Calculated properties

Crystal, Symmetry, Functional, L*, a* value, CIELAB b*, C* (CIELAB color)
Ir5Al, "Cmmm, #65", r2SCAN, 85, 0.00, 2, 2
NbVMoRu, "F-43m, #216", r2SCAN, 83, 1, -2, 2